Computed values

| crystal | space group | theory | remark | result |
|---|---|---|---|---|
| SrMgCuGa2 | Imm2 | r2SCAN | metallic, and in good metals electrons carry most of the heat | B/G ratio 1.74; longitudinal wave velocity 4.46 km s⁻¹; transverse sound velocity 2.55 km s⁻¹; average sound speed v_avg 2.83 km s⁻¹; Debye temp. 306 K; minimum lattice thermal conductivity κ_min 0.70 W m-1 K-1 |
| LaPt5Sb | R-3 | HSE06 | - | calculated electronic band gap Eg with SOC included 0.00 eV |
| Y3AgSnS7 | P63 | r2SCAN | - | electron density-of-states effective mass 1.4 m_e; effective density of states in the conduction band at 300 K 4.2e+19 cm^-3; energy of the next conduction band above the lowest one 0.31 eV; hole effective mass mh* 2.3 m_e; hole DOS effective mass 4.3 m_e; Nv at 300 K 2.2e+20 cm^-3 |
| Sr3Ni2Cu2Sb4 | P-3m1 | r²SCAN+rVV10 | - | Vzz(Ni) 2.54 ×10²¹ V/m²; (Vxx − Vyy)/Vzz at the Ni site 0.00; unsigned quadrupole coupling constant (QCC) of Ni 9.93 MHz; highest pure quadrupole resonance frequency of nickel 4.97 MHz; Vzz(Cu) 8.29 ×10²¹ V/m²; (Vxx − Vyy)/Vzz at the Cu site 0.00 |
| La3Pt4Ga7 | C2/m | r2SCAN | - | lanthanum 5d density of states at the Fermi energy per eV per lanthanum atom 0.70; lanthanum 4f density of states at the Fermi energy per eV per lanthanum atom 0.094; platinum 5d density of states at the Fermi energy per eV per platinum atom 0.21; gallium 4s density of states at the Fermi energy per eV per gallium atom 0.050; gallium 4p density of states at the Fermi energy per eV per gallium atom 0.42 |
| LiAg3F4 | Pmn21 | r2SCAN | - | average Bader volume of Li 2.9 Å^3; average Bader volume of Ag 19.5 Å^3; average Bader volume of F 14.5 Å^3 |
| TlPbDyBr6 | P-31c | HSE06 | 4f levels left out | calculated band gap Eg 4.34 eV |
| Rb2UBr5 | Pnma | r²SCAN+U | - | absolute local spin moment on U including SOC 2.68 μB; net spin magnetic moment including spin–orbit interaction 2.90 μB per formula unit |
| LiBaPO4 | P31c | r2SCAN | - | K0 74 GPa |
| RaSe2 | C2/c | r²SCAN+rVV10 | - | dNN(Se–Se) 2.42 Å; Ra–Se nearest-neighbor distance 3.35 Å |
| Sr8Mg | I4/mmm | r2SCAN | - | cell volume per atom 51.8 Å3/atom |
| BaAgCdCl6 | C2 | r²SCAN+rVV10 shifted to the HSE06 gap | - | static index of refraction (electronic only) 1.90; clamped-ion dielectric permittivity ε(∞) 3.59; real part of the complex refractive index at 589 nm 1.93; long-wavelength Δn 0.230; refractive-index anisotropy at 589 nm 0.376; photon energy at which the direct absorption coefficient reaches 1 μm⁻¹ 1.70 eV |